Simulation summary

bare Pd(111), reaction MoO2Cl2 → MoO2Cl* + Cl* (dissociative adsorption), 1.05 nm² cell by r2SCAN+rVV10 (remark: r2SCAN+rVV10's magnetism here may be an artefact) => d(Mo–Cl) at the TS (bond cleaved) 2.51 Å, lower bound on the TS imaginary frequency 29 cm⁻¹
SiO$_2$(101) (α-cristobalite, 4.9 surface Cl/nm²), reaction Mo(CO)6 → Mo(CO)5* + CO, surface cell area 1.63 nm² by r2SCAN+rVV10 => d$_{TS}$(Mo–Cl) of the bond formed in the reaction 3.18 Å, d$_{TS}$(Mo–C) of the bond cleaved in the reaction 3.18 Å, lower limit of the transition-state imaginary frequency 93 cm⁻¹, ZPE correction to the transition-state energy, relative to the separated reactants -0.04 eV
Mo(110) with 5.4 Cl/nm² on the terrace, etch step *MoO2Cl + *Cl → MoO2Cl2(g) (the Mo is an adatom, and takes Cl from the terrace), 1.12 nm² supercell by r2SCAN+rVV10 => Mo-Cl separation at the saddle point (bond formed in the reaction) 2.77 Å, r‡(Mo-Cl), shorter of two cleaved bonds 2.96 Å, Mo-Cl interatomic distance at the saddle point, longer of two bonds the reaction breaks 4.34 Å, lower bound on the magnitude of the transition-state imaginary frequency 74 cm⁻¹